formula	symmetry	case	method	remark	result
Ti6Al2O	Fm-3m, cubic	-	DFT-LDA	-	cell volume per atom 14 A^3/atom
YZn2GaAl	Imm2, orthorhombic	-	HSE06 hybrid DFT	doubtful: it includes the strain energy of another functional's geometry	formation enthalpy -0.5 eV/atom
ZnGa2STe2Se	P1, triclinic	-1.6% (100) biaxial strain	r²SCAN0	-	theoretical lowest direct band-gap energy E_dir 2.786 eV
Ti2AgH2	I4/mmm, tetragonal	-	DFT-LDA	-	density of states N(E) averaged over approximately E_F ± 0.2 eV 0.646 states/eV per atom
Bi2Sc2STe5	R3m, rhombohedral	-	r²SCAN+rVV10	without LO-TO splitting	highest phonon wavenumber at q = 0 (without LO–TO splitting) 250 1/cm
CSi3	P2/m, monoclinic	-	optPBE-vdW	-	cell volume per atom 15 A^3/atom
Ge3SnTe4	I-42m, tetragonal	-	r2SCAN meta-GGA	doubtful: it relaxed to a cell whose proportions differ from the given one's by over 8%	formation enthalpy 0.2 eV/atom
AlGaO2Cl2	Pmm2, orthorhombic	cell parameters taken from AlInO2Cl2	HSE06+BSE	-	binding energy of the first direct exciton 0.924 eV; first bright exciton energy E_X 4.764 eV; real part of the complex refractive index at 589 nm with excitonic effects 1.876